{"compound": "spinel Lu2FeS4", "method": "r2SCAN shifted to the HSE06 gap", "refractive index at long wavelengths": 2.29, "electronic permittivity": 5.23, "refractive index at 589 nm": 2.38, "onset of direct absorption at 1 per μm [eV]": 2.99, "calculated onset above band gap [eV]": 0.95, "onset of direct absorption at 10 per μm [eV]": 4.30}
{"compound": "BaMgS2", "space_group": "Cmcm, No. 63", "method": "r2SCAN+rVV10 shifted to the HSE06 gap", "refractive index at long wavelengths": 2.10, "electronic permittivity": 4.41, "refractive index at 589 nm": 2.17, "birefringence at long wavelengths": 0.038, "birefringence at 589 nm": 0.040, "Abbe number": 21}
{"compound": "C13H15NOS2", "space_group": "P21, No. 4", "method": "r2SCAN+rVV10 shifted to the HSE06 gap", "refractive index at long wavelengths": 1.80, "electronic permittivity": 3.25, "refractive index at 589 nm": 1.85, "birefringence at long wavelengths": 0.112, "birefringence at 589 nm": 0.122, "Abbe number": 21}
{"compound": "SrCaZnP2", "space_group": "Cmc21, No. 36", "method": "r2SCAN shifted to the HSE06 gap", "refractive index at long wavelengths": 2.83, "electronic permittivity": 8.04, "refractive index at 589 nm": 3.42, "birefringence at long wavelengths": 0.095, "birefringence at 589 nm": 0.032, "onset of direct absorption at 1 per μm [eV]": 1.90}
{"compound": "KEr(SeO4)2", "space_group": "P-3", "method": "r2SCAN shifted to the HSE06 gap", "refractive index at long wavelengths": 1.63, "electronic permittivity": 2.67, "refractive index at 589 nm": 1.65, "birefringence at long wavelengths": 0.029, "birefringence at 589 nm": 0.030, "Abbe number": 55}
{"compound": "Li2Ba2USe5", "space_group": "C2/m", "method": "r2SCAN+rVV10 shifted to the HSE06 gap", "refractive index at long wavelengths": 2.29, "electronic permittivity": 5.24, "refractive index at 589 nm": 2.44, "birefringence at long wavelengths": 0.148, "birefringence at 589 nm": 0.263, "onset of direct absorption at 1 per μm [eV]": 2.49}
{"compound": "Mg3FeCr8O16", "space_group": "P1, No. 1", "method": "r2SCAN+U shifted to the HSE06 gap", "refractive index at long wavelengths": 2.07, "electronic permittivity": 4.29, "refractive index at 589 nm": 2.13, "birefringence at long wavelengths": 0.014, "birefringence at 589 nm": 0.021, "Abbe number": 23}
{"compound": "LiCrSnS4", "space_group": "Imma, No. 74", "method": "r2SCAN shifted to the HSE06 gap", "refractive index at long wavelengths": 2.65, "electronic permittivity": 7.01, "refractive index at 589 nm": 2.97, "birefringence at long wavelengths": 0.058, "birefringence at 589 nm": 0.090, "onset of direct absorption at 1 per μm [eV]": 2.18}